- monoclinic (P21/c) HfO2 with Mg on 3.12% of the cation sites and compensating vacancies on 1.56% of the O sites, clamped to the polar phase's (001) plane at -3% biaxial strain, in its own lowest orientation, one quasi-random Hf31MgO63 cell: r2SCAN meta-GGA (remark: not checked against measurements) energy relative to the polar Pca21 film -50.6 meV per formula unit
- polar orthorhombic (Pca21) Hf0.5Zr0.5O2 with La on 6.25% of the cation sites and compensating vacancies on 1.56% of the O sites, clamped to the polar phase's (001) plane at +3% biaxial strain, in its own lowest orientation, one quasi-random Hf15Zr15La2O63 cell: GGA-PBEsol (remark: not checked against measurements) energy relative to the polar Pca21 film -23.0 meV per formula unit
- polar orthorhombic (Pca21) ZrO2 with Ca on 3.12% of the cation sites and compensating vacancies on 1.56% of the O sites, clamped to the polar phase's (111) plane at +1% biaxial strain, in its own lowest orientation, one quasi-random Zr31CaO63 cell: r2SCAN meta-GGA (remark: not checked against measurements) energy relative to the polar Pca21 film 0.0 meV per formula unit
- calcium-doped HfO2, monoclinic P21/c polymorph, 3.12% cation-site substitution, 1.56% of O sites vacant as compensation, clamped to the polar phase's (001) plane at -2% biaxial strain, in its own lowest orientation, one quasi-random Hf31CaO63 cell: r2SCAN meta-GGA (remark: not checked against measurements) energy relative to the polar Pca21 film -42.7 meV per formula unit
- HfO2 in the polar orthorhombic Pca2_1 phase, clamped to the polar phase's (101) plane at 0% biaxial strain, in its own lowest orientation: GGA-PBEsol (remark: not checked against measurements) energy relative to the polar Pca21 film 0.0 meV per formula unit
- Ce-substituted Hf0.5Zr0.5O2 (monoclinic, P21/c) with a Ce cation fraction of 6.25%, clamped to the polar phase's (001) plane at -1% biaxial strain, in its own lowest orientation, one quasi-random Hf15Zr15Ce2O64 cell: HSE06 on r2SCAN+rVV10 geometries (remark: not checked against measurements) energy relative to the polar Pca21 film -39.5 meV per formula unit
- antipolar orthorhombic (Pbca) ZrO2 with Gd on 6.25% of the cation sites and compensating vacancies on 1.56% of the O sites, clamped to the polar phase's (001) plane at +2% biaxial strain, in its own lowest orientation, one quasi-random Zr30Gd2O63 cell: GGA-PBEsol (remark: not checked against measurements) energy relative to the polar Pca21 film -15.3 meV per formula unit
- monoclinic (P21/c) HfO2 with Ba on 3.12% of the cation sites and compensating vacancies on 1.56% of the O sites, clamped to the polar phase's (111) plane at 0% biaxial strain, in its own lowest orientation, one quasi-random Hf31BaO63 cell: GGA-PBEsol (remark: not checked against measurements; the monoclinic phase is strongly distorted) energy relative to the polar Pca21 film 43.2 meV per formula unit
- gallium-doped Hf0.5Zr0.5O2, monoclinic P21/c polymorph, 6.25% cation-site substitution, 1.56% of O sites vacant as compensation, clamped to the polar phase's (001) plane at -2% biaxial strain, in its own lowest orientation, one quasi-random Hf15Zr15Ga2O63 cell: HSE06 on r2SCAN+rVV10 geometries (remark: not checked against measurements) energy relative to the polar Pca21 film -49.2 meV per formula unit
- antipolar o-Hf0.5Zr0.5O2 (Pbca) with 6.25% Sc cation substitution compensated by 1.56% vacancies on the O sublattice, clamped to the polar phase's (111) plane at 0% biaxial strain, in its own lowest orientation, one quasi-random Hf15Zr15Sc2O63 cell: HSE06 on r2SCAN+rVV10 geometries (remark: not checked against measurements) energy relative to the polar Pca21 film -8.2 meV per formula unit
- antipolar o-HfO2 (Pbca) with 6.25% Al cation substitution compensated by 1.56% vacancies on the O sublattice, clamped to the polar phase's (001) plane at -2% biaxial strain, in its own lowest orientation, one quasi-random Hf30Al2O63 cell: r2SCAN meta-GGA (remark: not checked against measurements) energy relative to the polar Pca21 film -16.0 meV per formula unit
- Ge-substituted Pca2₁ Hf0.5Zr0.5O2, 6.25% of cation sites, clamped to the polar phase's (111) plane at -2% biaxial strain, in its own lowest orientation, one quasi-random Hf15Zr15Ge2O64 cell: r2SCAN+rVV10 (remark: not checked against measurements) energy relative to the polar Pca21 film 0.0 meV per formula unit